FrSbO3 (P-1), neutral V_Fr, 30-atom simulation cell
functional: PBEsol
remark: doubtful: the cell isn't fully relaxed
total magnetization of the cell: 1 μ_B
largest on-site spin moment: 0.127 μ_B